Simulation summary

Crystal & Symmetry & Case & Functional & Result & experimental value \\
\hline
CdAl10O16 & R3m & - & HSE06 & κ$_L$ along the highest-κ$_L$ direction (BTE, HSE06, 300 K) 11.53 W/m-K; relative increase in HSE06 κ$_{ph}$ at T = 300 K with all elements monoisotopic 0.92 % & - \\
Ag2MgO4 & I41/amd & - & HSE06 & κ$_L$ along the highest-κ$_L$ direction (BTE, HSE06, 300 K) 35.74 W/m-K & - \\
ilmenite magnesium metatitanate & - & temperature: 300 & HSE06 & κ$_L$ along the highest-κ$_L$ direction (BTE, HSE06, 300 K) 11.46 W/m-K; mean phonon thermal conductivity κ$_{ph}$ at 300 K for isotopically pure material (Boltzmann transport, HSE06) 11.25 W/m-K; relative weight of the four-phonon channel in the scattering of phonons that carry heat, from HSE06-based Boltzmann transport at 300 K 4.6 %; κ-weighted median phonon MFP (HSE06, BTE, 300 K) 43.7 nm; lattice contribution to the a-axis thermal conductivity at 300 K (HSE06 + BTE) 11.46 W/m-K; HSE06 phonon thermal conductivity in the b direction at 300 K from Boltzmann transport theory 11.46 W/m-K & thermal conductivity 7.53 W/(m K) (commercial dielectric ceramic grade) \\
tetragonal SnGe$_2$Si & I$\bar{4}$2d & - & HSE06 & κ$_L$ along the highest-κ$_L$ direction (BTE, HSE06, 300 K) 31.35 W/m-K; relative increase in HSE06 κ$_{ph}$ at T = 300 K with all elements monoisotopic 14.5 % & - \\